Task: estimate the revPBE result for monoclinic Mn2AlSb(001) in P21, monoclinic (4.9 Å thick).
Answer: total magnetic moment per atom 1.59 μB/atom

Q: What does PBE give for InGaSb2 in Cm (remark: doubtful)?
A: The avg. Fermi velocity vF is 8.506 10⁵ m/s.